DFT results

According to SG4, the (11-20) surface of AgAl2Cu4Ni (R3m) (10.3 Å thick layer) (remark: doubtful) has a N(E) within ~0.2 eV of E_F of 0.406 states/eV per atom.

At the DFT-PBEsol level, the (001) surface of Li2AuSn2 (I41/amd) (19.6 Å film) (remark: doubtful) shows a N(E) within ~0.2 eV of E_F of 0.371 states/eV per atom.

According to DFT-PBEsol, the (11-20) surface of AgAuCuSn (P3m1) (4.2 Å thick layer) (remark: doubtful) has a N(E) within ~0.2 eV of E_F of 0.350 states/eV per atom.

According to DFT-PBEsol, a (100) film of CoFeSi2Sr (t ≈ 12 Å, outermost Sr atoms replaced with Ca) has a N(E) within ~0.2 eV of E_F of 0.648 states/eV per atom, a spin polarization near E_F of -6.21 % and a maximum spin magnetic moment on a single atom of 1.744 Bohr magnetons.

According to DFT (LDA), a (0001) film of Co9Ta2W (film thickness ~12 Å, {111}-oriented with respect to the parent cubic axes, Ir in place of the outermost Co) has a N(E) within ~0.2 eV of E_F of 0.901 states/eV per atom.

At the HSE12s level, the (1 1 0) surface of NaCl-type gallium telluride (10.2 Å thick layer) shows a N(E) within ~0.2 eV of E_F of 0.355 states/eV per atom.

At the DFT (LDA) level, NiRh3 (Pm-3m) shows a N(E) within ~0.2 eV of E_F of 1.679 states/eV per atom, a spin polarization near E_F of 1.94 % and a maximum spin magnetic moment on a single atom of 0.676 Bohr magnetons.

According to DFT-r2SCAN, the (1 0 0) surface of InLaY2 (I-4m2) (4.8 Å thick layer) has a N(E) within ~0.2 eV of E_F of 1.332 states/eV per atom.

According to r2SCAN+SOC, AsFe5 (Cmmm) has a N(E) within ~0.2 eV of E_F of 0.501 states/eV per atom, a maximum spin magnetic moment on a single atom of 2.687 Bohr magnetons and a maximum absolute site-resolved orbital moment m_orb of 0.053 Bohr magnetons.

According to DFT-PBEsol, the (0 0 1) surface of MgRu6V5 (Immm) (18.9 Å thick layer) has a N(E) within ~0.2 eV of E_F of 0.978 states/eV per atom.

According to DFT-PBEsol, the (0 0 1) surface of tungsten digermanide (Pnma) (17.1 Å thick layer) has a N(E) within ~0.2 eV of E_F of 0.296 states/eV per atom.

At the DFT-PBEsol level, the (1 0 0) surface of AgCl6InK (C2) (3.5 Å thick layer) shows a N(E) within ~0.2 eV of E_F of 0.201 states/eV per atom.

According to DFT-PBEsol, the (1 0 0) surface of In2Pd3Sb (Cmcm) (12.2 Å thick layer) has a N(E) within ~0.2 eV of E_F of 0.502 states/eV per atom.

At the r2SCAN-L level, Cu2ScY (P4/mmm) shows a N(E) within ~0.2 eV of E_F of 0.626 states/eV per atom and a mean carrier speed at the Fermi energy of 4.507 10⁵ m/s.

According to r2SCAN+SOC, the (10-10) surface of GeTi2 (P-62m) (6.0 Å thick layer) has a N(E) within ~0.2 eV of E_F of 1.549 states/eV per atom.

According to DFT-PBEsol, the (1 0 0) surface of AuCuLa2 (Pmn21) (9.3 Å thick layer) (remark: doubtful) has a N(E) within ~0.2 eV of E_F of 0.996 states/eV per atom.

At the DFT-r2SCAN level, the (1 0 0) surface of CrV7 (I4/mmm) (8.3 Å thick layer) shows a N(E) within ~0.2 eV of E_F of 1.404 states/eV per atom.

According to BEEF-vdW, the (001) surface of WNiSi (Pnma) (6.9 Å film) has a N(E) within ~0.2 eV of E_F of 0.549 states/eV per atom.

At the DFT-r2SCAN level, a (10-10) film of Al4Fe3Mn2 (ca. 14 Å thick, in the ordered crystal's own setting, outermost Al sites occupied by In) (remark: doubtful) shows a N(E) within ~0.2 eV of E_F of 0.578 states/eV per atom, a spin polarization near E_F of -24.15 % and a maximum spin magnetic moment on a single atom of 3.692 Bohr magnetons.

According to DFT-PBEsol, InPt2Sr2 (C2/c) has a N(E) within ~0.2 eV of E_F of 0.385 states/eV per atom.

According to BLYP, the (1 0 0) surface of Ir3Rh (I4/mmm) (7.6 Å thick layer) has a N(E) within ~0.2 eV of E_F of 1.584 states/eV per atom.

According to DFT-PBEsol, the (10-11) surface of IrNi2Sb6 (P-31m) (11.3 Å thick layer) has a N(E) within ~0.2 eV of E_F of 0.462 states/eV per atom.

According to DFT-HSE06, the (11-20) surface of BaYPt2P2 (P-3m1) (10.3 Å film) has a N(E) within ~0.2 eV of E_F of 0.318 states/eV per atom.

At the DFT-HSE06 level, the (110) surface of InNiGe (F-43m) (6.3 Å film) shows a N(E) within ~0.2 eV of E_F of 0.402 states/eV per atom.

According to DFT-HSE06, LaPt4Zn2Al (R-3m) has a N(E) within ~0.2 eV of E_F of 0.367 states/eV per atom.

At the DFT-HSE06 level, Ru5ScV4 (P4/mmm) shows a N(E) within ~0.2 eV of E_F of 0.803 states/eV per atom.

According to DFT-HSE06, InRu3Sc2 (Cmmm) has a N(E) within ~0.2 eV of E_F of 0.553 states/eV per atom.

According to BEEF-vdW, the (0 0 1) surface of LuSn2 (Cmcm) (8.5 Å thick layer) has a N(E) within ~0.2 eV of E_F of 0.562 states/eV per atom.

According to DFT-HSE06, the (110) surface of Se (Cmcm) (8.7 Å film) (remark: doubtful) has a N(E) within ~0.2 eV of E_F of 0.314 states/eV per atom.

At the HSE12+SOC level, the (1 1 0) surface of Ge4IrRh (I41/amd) (6.2 Å thick layer) shows a N(E) within ~0.2 eV of E_F of 0.362 states/eV per atom.

At the HISS level, CaLa2Pd2 (P4/mbm) shows a N(E) within ~0.2 eV of E_F of 0.717 states/eV per atom.

According to DFT-r2SCAN, the (10-10) surface of K2NbCl6 (P-3m1) (11.9 Å film) has a N(E) within ~0.2 eV of E_F of 1.206 states/eV per atom.